DFT results

CuCAsS (R3m) / DFT (r2SCAN) (remark: doubtful: the gap is so narrow that the bands may be inverted) / harmonic mean of the directional hole effective masses: 0.514 m_e
C16H4Cl4N4 (P-1) / HSE06+D3(BJ) (remark: doubtful) / harmonic mean of the directional hole effective masses: 1.397 m_e
CsZnP (P6̄m2), uniaxially strained by -0.8% along [11̄00] / mTASK (remark: doubtful) / harmonic mean of the directional hole effective masses: 0.280 m_e
CdGeCl₆ (R3̄) / optB86b-vdW (remark: doubtful) / harmonic mean of the directional hole effective masses: 1.966 m_e
ordered CsAlSe₁.₅S₀.₅ (Pm) / DFT (r2SCAN) (remark: doubtful) / harmonic mean of the directional hole effective masses: 3.031 m_e
Mg₂GeO₄ (magnesium orthogermanate) (Fd3̄m), P = 5 GPa / HLE17 (remark: doubtful) / harmonic mean of the directional hole effective masses: 1.128 m_e
h-boron nitride, -4.5% biaxial strain parallel to (0001) / GFN1-xTB (tight binding) (remark: doubtful) / harmonic mean of the directional hole effective masses: 1.146 m_e
delafossite LaCuO2 (R-3m), +1.6% biaxial strain in the (10-10) plane / MGGAC (remark: doubtful) / harmonic mean of the directional hole effective masses: 3.123 m_e
Na₂MgSnS₄ (I4̄2m) / DFT-PBEsol (remark: doubtful) / harmonic mean of the directional hole effective masses: 0.774 m_e
C₁₀H₈ClN₃ (P1̄) / PBEsol+D3 (remark: doubtful) / harmonic mean of the directional hole effective masses: 4.512 m_e
MgHg2ZnSe4 (Aem2) / DFT (r2SCAN) (remark: doubtful) / harmonic mean of the directional hole effective masses: 0.241 m_e
zinc-blende Si₀.₅Sn₀.₅, -0.75% biaxial strain parallel to (111) / PBEsol+SOC / harmonic mean of the directional hole effective masses: 0.077 m_e
BiSbSe₃ (P2₁/m) / DFT-PBEsol (remark: doubtful) / harmonic mean of the directional hole effective masses: 0.404 m_e
ordered AlAs₀.₇₅Sb₀.₂₅ (R3m), uniaxially strained by -2% along [0001] / LAK / harmonic mean of the directional hole effective masses: 0.286 m_e / total energy per atom referenced to zero strain: 4.208 meV/atom / uniaxial tensile stress (negative in compression): -2.667 GPa
BaAl2TiO6 (R3), R3 order with 67% unlike pairs / DFT (r2SCAN) (remark: doubtful) / harmonic mean of the directional hole effective masses: 2.243 m_e
FeGaAl (I4mm) / r²SCAN+rVV10 (remark: doubtful: the gap is so narrow that the bands may be inverted) / harmonic mean of the directional hole effective masses: 0.237 m_e
CsRbVF₂Br₄ (I4̄m2) / hybrid DFT (HSE06) (remark: doubtful) / harmonic mean of the directional hole effective masses: 1.373 m_e
CaOF (C2/m), +2.4% biaxial strain parallel to (001) / hybrid DFT (HSE06) (remark: doubtful) / harmonic mean of the directional hole effective masses: 6.585 m_e
SrGe₂I₆ (C2/m) / DFT (r2SCAN) (remark: doubtful) / harmonic mean of the directional hole effective masses: 1.208 m_e
LaTaO₄ (lanthanum orthotantalate) (Pbca), +2.4% biaxial strain parallel to (001) / DFT (LDA) / harmonic mean of the directional hole effective masses: 0.981 m_e
BeHgMgS₃ (Imm2) / MGGAC / harmonic mean of the directional hole effective masses: 0.644 m_e
CsTlIn2Cl4 (P2/m), on the lattice of RbTlIn2Cl4 / DFT-PBEsol (remark: doubtful) / harmonic mean of the directional hole effective masses: 1.108 m_e
InNbO₄ (indium orthoniobate) (P2/c), +2% equibiaxial strain in (001), other strain components zero / AM05 (remark: doubtful) / harmonic mean of the directional hole effective masses: 2.041 m_e
In₂PbMo₂O₈ (R3̄m) / DFT-PBEsol / harmonic mean of the directional hole effective masses: 1.466 m_e